r2SCAN on HSE06 geometries gives a Cu-on-B substitution in c-BN (charge +1, spin 3/2, about Td symmetry, nucleus: Cu with 4 N at 1.80 Å, part of the defect and with the most spin) (remark: transition-metal guests' couplings missed their lab check; the orbital term is left out, and may be large) a dipolar ⁶³Cu hyperfine coupling A_dip (A∥ = A_iso + 2A_dip) of 0.00 MHz.